* amorphous gallium-zinc oxide (5:1 Ga:Zn), Ga atom (bonded to 4 O; 3.90 Å from the defect) at interstitial H (charge -1; as H on metal; nearest metals Ga at 1.7 Å, Ga at 1.8 Å, Ga at 2.8 Å, Ga at 3.0 Å and Ga at 3.6 Å): r2SCAN (remark: not checked against measurements; a learned potential made the glass; usually not the lowest form at this charge; includes a lasting rearrangement of the glass; without the cell's charged background, about 0.2 eV higher per unit of positive charge; with the core hole its sign may differ) initial-state ΔBE(Ga 1s) vs. the Ga mean in the defect-free film 0.36 eV, initial-state gallium 1s core-electron binding energy minus that of the same atom without the defect 0.01 eV
* amorphous gallium-zinc oxide (2:1 Ga:Zn), Ga atom (bonded to 4 O; 3.71 Å from the defect) at interstitial H (charge -1; as a hydroxyl; nearest metals Ga at 2.4 Å, Ga at 2.6 Å, Ga at 2.9 Å, Zn at 3.0 Å and Ga at 3.1 Å): r2SCAN (remark: not checked against measurements; a learned potential made the glass; metals trap two of the electrons; without the cell's charged background, about 0.2 eV higher per unit of positive charge; with the core hole its sign may differ) initial-state ΔBE(Ga 1s) vs. the Ga mean in the defect-free film -0.37 eV, initial-state gallium 1s core-electron binding energy minus that of the same atom without the defect 0.06 eV